DFT results

## CH3N(CH3)CHC adsorbed on Al/Ni-terminated NiAl(110)
optB88-vdW//rev-vdW-DF2 results
remark: the same calculation in rev-vdW-DF2 missed its lab check
formation energy relative to CH4(g), NH3(g) and H2(g): 4.02 eV

## Al(Me-amd)(C2H5) adsorbed on Al-terminated RuAl(100), Me-amd: N,N'-dimethylacetamidinate
optB88-vdW//rev-vdW-DF2 results
remark: the same calculation in rev-vdW-DF2 missed its lab check
formation energy w.r.t. Al(s) + CH4(g) + NH3(g) + H2(g): 3.04 eV

## an interstitial O2 molecule in amorphous In-Ga-Zn oxide (In:Ga:Zn = 4:2:3), at a site beside a void where it rests at charge 0 as a triplet O2 molecule, with O bonded to In at 2.51 Å, In at 2.64 Å, and O bonded to no metal, Fermi level at the conduction band minimum, against O2 gas
HISS results
remark: a learned potential made the glass; not checked against measurements, and a related check on crystals missed; without dispersion; one site in one model
charged-state formation energy (q = 0): 1.95 eV
charged-state formation energy (q = -1): 0.69 eV
charged-state formation energy (q = -2): 0.13 eV

## near-interface O vacancy in Al2O3/Si(001), 4.3 Å into the amorphous Al2O3 from interface 1, the upper (001) face of Si against Al2O3, at a site bonded to 3 Al, Fermi level at the VBM of Si, against O2 molecules
HISS results
remark: one site in one model; includes a wider rearrangement of the stack; not converged with the cell's size; a lower structure may be missing; not checked against measurements
ΔHf (q = +2): 3.34 eV

## Cl interstitial in amorphous In-Ga-Zn-O (In:Ga:Zn = 2:1:2), relative to ½Cl2 with EF at the conduction band minimum, for a site whose q = -1 configuration is chloride, Cl bridging Zn at 2.26 Å and Ga at 2.37 Å
HSE06 results
remark: a learned potential made the glass; not checked against measurements; one site in one model; includes a lasting rearrangement of the glass
charged-state formation energy (q = -1): -0.22 eV

## interstitial O in non-crystalline In-Ga oxide of metal ratio In:Ga = 1:5, at a site where it rests at charge 0 as a peroxide ion, with O bonded to Ga at 1.85 Å, Ga at 2.34 Å, and O bonded to Ga at 1.96 Å, In at 2.18 Å, Fermi level at the conduction band minimum, against ½O2
HSE06 results
remark: a learned potential made the glass; not checked against measurements, and a related check on crystals missed; one site in one model; includes a lasting rearrangement of the glass
charged-state formation energy (q = -2): -1.89 eV

## SiHN(CH3)2 adsorbed on Si-terminated CoSi2(111)
optB88-vdW//rev-vdW-DF2 results
remark: the same calculation in rev-vdW-DF2 missed its lab check
E_f (vs. CH4(g), NH3(g), SiH4(g), H2(g)): 0.32 eV

## interstitial Cl in non-crystalline In-Ga oxide of metal ratio In:Ga = 2:1, for EF at the CB minimum and ½Cl2 as the reservoir, at the position where Cl settles at charge -1 as chloride, with bond distances of 2.33 Å to Ga and of 2.64 and 2.92 Å to In
HSE06 results
remark: a learned potential made the glass; not checked against measurements; one site in one model; includes a lasting rearrangement of the glass
charged-state formation energy (q = -1): -0.38 eV